Calculated properties

[GGA-PBEsol] Ti3Mo2Si2C7 [R3m], -2.25% biaxial strain in the (0001) plane, other dimensions held: lowest optical phonon frequency at Γ (imaginary shown as negative) = -42.57 cm⁻¹